| Formula | Symmetry | Functional | Mean Bader basin volume (Sr) [Å³] | Mean Bader basin volume (Cu) [Å³] | Mean Bader basin volume (Se) [Å³] |
|---|---|---|---|---|---|
| Cu3 Se3 Sr1 | #148 | r2SCAN | 18.9 | 14.3 | 29.7 |